We ran r2SCAN+rVV10 with HSE06 band edges on a Ca4P2O(001) [I4/mmm]/Ca2Sn(100) [Pnma] heterostructure and found that its ΔEv (Ca4P2O relative to Ca2Sn) is -1.28 eV and its ΔEc (Ca4P2O relative to Ca2Sn) is 0.38 eV.
When CaZn2As2(10-11) [P-3m1] covered by TiAl(110) [P4/mmm] is calculated with r2SCAN+rVV10 with HSE06 band edges (remark: this method failed a lab check: a barrier's change between two metals on one substrate), the Schottky barrier height for electrons is 0.58 eV and the Schottky barrier height for holes is 0.63 eV.
When Cd(0001) on Si3N4(0001) (α-silicon nitride structure) is calculated with r2SCAN+rVV10 with HSE06 band edges, the Schottky barrier height for electrons is 2.51 eV.
When TaNi2Ga on Si(001) is calculated with r2SCAN, the energy per unit interface area is 0.64 J/m².
When amorphous Lu2O3 on GaAs is calculated with r2SCAN (remark: a learned potential made the glass; this method failed its lab check), the gate insulator density ρ_ins is 9.266 g/cc and the optical dielectric constant of the insulator is 3.665.
We ran r2SCAN+rVV10 on Mo2N(001) [I41/amd] on BaZnF4(010) [Cmc21] and found that its shortest interatomic distance across the interface is 2.25 Å and its interface dipole Δ is 1.28 eV.
We ran r2SCAN on a Ru3Ag/a-HfO2 stack (remark: a learned potential made the glass; this method failed a lab check: effective work function on HfO₂) and found that its effective work function of the metal on the dielectric is 4.317 eV.
We ran r2SCAN+rVV10 on YAg(100) [Pm-3m] on CaSO4(010) [Cmcm] (remark: this method failed a lab check: work of separation) and found that its W_sep is 0.70 J/m².
We ran r2SCAN on NbAl3 on top of GaN(0001) and found that its energy per unit interface area is -0.49 J/m².
When CuGaTe2(110) [I-42d] on RbTbSe2(10-14) [R-3m] is calculated with r2SCAN+rVV10, the W_sep is 0.42 J/m², the shortest interatomic distance across the interface is 2.44 Å and the interface dipole Δ is 1.06 eV.
We ran r2SCAN+rVV10 on ZrN(100) [Fm-3m] on Cu2HgGeS4(110) [I-42m] and found that its shortest interatomic distance across the interface is 2.00 Å and its interface dipole Δ is -3.36 eV.
We ran r2SCAN with HSE06 band edges on Ti on top of AlGaSb2(001) (remark: this method failed a lab check: a barrier's change between two contacts on one III–V crystal; this method failed a lab check: a barrier's change between two nitrides or other such compounds on Si or Ge) and found that its Schottky barrier height for electrons is 0.38 eV and its Schottky barrier height for holes is 0.47 eV.
When H in an interstitial site at the interface between TiN(111) and the Si(111) substrate (1.95×10¹⁴ per cm²) is calculated with HSE06 (remark: another sort of site lies lower; the contact is strongly strained; an idealized interface; the same calculation in r2SCAN failed its lab check), the E_seg (from bulk Si) is -2.40 eV, the energy of segregation to the interface from within TiN is -3.27 eV and the E(impurity in TiN) − E(impurity in Si) is 0.87 eV.
When a MgF2(110) [P42/mnm]/BeSe(110) [F-43m] heterostructure is calculated with r2SCAN+rVV10 with HSE06 band edges, the ΔEv (MgF2 relative to BeSe) is -5.58 eV and the ΔEc (MgF2 relative to BeSe) is 0.71 eV.
We ran HSE06 with spin–orbit coupling on In0.5625Ga0.4375P/AlAs0.5P0.5 on a (001) AlAs0.75P0.25 substrate and found that its ΔEc (AlAs0.5P0.5 relative to In0.5625Ga0.4375P) is -0.213 eV, its ΔEv (In0.5625Ga0.4375P relative to AlAs0.5P0.5) is 0.346 eV, its calculated bandgap of In0.5625Ga0.4375P is 1.853 eV and its calculated bandgap of AlAs0.5P0.5 is 1.985 eV.
When I-42d AgInS2(110) on Pm-3m Ca3SnO(110) is calculated with r2SCAN+rVV10 with HSE06 band edges, the ΔEv (AgInS2 relative to Ca3SnO) is -1.83 eV and the ΔEc (AgInS2 relative to Ca3SnO) is -0.62 eV.
When TiSe2(0001) [P-3m1] on PbF2(111) [Fm-3m] is calculated with r2SCAN+rVV10 (remark: this method failed a lab check: work of separation), the W_sep is 0.28 J/m².
When CoSi2(110) [Fm-3m] on AgInTe2(110) [I-42d] is calculated with r2SCAN+rVV10, the shortest interatomic distance across the interface is 2.49 Å and the interface dipole Δ is 0.46 eV.
When the Si-terminated RuSi(111)/Re(0001) interface is calculated with r2SCAN+rVV10, the W_sep is 3.95 J/m², the adhesion energy Wad (capped at twice the metal's surface energy) is 3.95 J/m², the contact angle (CA) is 77 ° and the interface spacing is 1.90 Å.
We ran r2SCAN on Mo2C on top of β-Ga2O3(001) and found that its energy per unit interface area is 1.90 J/m².
We ran r2SCAN+rVV10 on Li3TaO4(001) [C2/c] on BaMg2Bi2(0001) [P-3m1] and found that its W_sep is 0.87 J/m², its shortest interatomic distance across the interface is 2.02 Å and its interface dipole Δ is -0.75 eV.
When a B6P(10-11) [R-3m]/NiO(100) [Fm-3m] heterostructure is calculated with r2SCAN+rVV10 with HSE06 band edges, the ΔEv (B6P relative to NiO) is -0.21 eV and the ΔEc (B6P relative to NiO) is -1.63 eV.
We ran HSE06 with spin–orbit coupling on In0.125Al0.8125Ga0.0625N/In0.125Al0.4375Ga0.4375N on a (0001) GaN substrate (remark: this method failed a lab check: barrier for holes) and found that its ΔEv (In0.125Al0.8125Ga0.0625N relative to In0.125Al0.4375Ga0.4375N) is -0.193 eV.
When Pt3Sn on top of O-terminated diamond(100) is calculated with r2SCAN with HSE06 band edges (remark: this method failed its lab check), the Schottky barrier height for electrons is 1.58 eV and the Schottky barrier height for holes is 3.71 eV.
When the 2D heterostructure WSeTe/PtTeSe is calculated with r2SCAN+rVV10 with HSE06 band edges (remark: unreliable, as it has next to no gap), the ΔEc (WSeTe relative to PtTeSe) is 1.132 eV.
When an AgGaTe2(101) [I-42d]/AgAlTe2(101) [I-42d] heterostructure, lattice match 2 is calculated with r2SCAN+rVV10 with HSE06 band edges (remark: not checked against measurements), the ΔEv (AgGaTe2 relative to AgAlTe2) is 0.27 eV and the ΔEc (AgGaTe2 relative to AgAlTe2) is -0.63 eV.
When Ca4Sb2O(001) [I4/mmm] on Xe(100) [Fm-3m] is calculated with r2SCAN+rVV10, the W_sep is 0.14 J/m², the shortest interatomic distance across the interface is 3.48 Å and the interface dipole Δ is 0.27 eV.
We ran r2SCAN with HSE06 band edges on CuGa2 on top of InAlP2(001) (remark: this method failed its lab check) and found that its Schottky barrier height for electrons is 1.19 eV and its Schottky barrier height for holes is 1.04 eV.
We ran r2SCAN+rVV10 on the baddeleyite-type ZrO2(001)/Ag(111) interface and found that its interface spacing is 2.11 Å.
We ran r2SCAN+rVV10 with HSE06 band edges on P42/nmc HfO2(001) on P63mc CdSe(10-10) and found that its ΔEv (HfO2 relative to CdSe) is -2.51 eV and its ΔEc (HfO2 relative to CdSe) is 2.34 eV.
When Ag2BaGeS4(110) [I-42m] on ZrO2(100) [P42/nmc] is calculated with r2SCAN+rVV10, the W_sep is 0.85 J/m², the shortest interatomic distance across the interface is 2.21 Å and the interface dipole Δ is 0.87 eV.
When P21/m Ta2Se3(10-1) on Fm-3m PbS(110) is calculated with r2SCAN+rVV10, the shortest interatomic distance across the interface is 2.79 Å and the interface dipole Δ is 0.39 eV.